Simulation summary

compound  system  method  remark  vibrational frequency in the harmonic approximation [cm-1]
α-quartz SiO2(0001) with 9.7 geminal silanols per nm²  band of the Si-O stretch of OH bonded to Si (mixed with the bend of OH bonded to Si; motion of the slab's own bonds; the lower in wavenumber of 2 such; one mode per cell) at the reacting site after the step O-H* + HfCl4 → O-HfCl3* + HCl, cell area 1.4 nm²  rev-vdW-DF2  such values missed their lab check in r2SCAN+rVV10; the product may have lower forms; less sure, as it couples to atoms that were held  887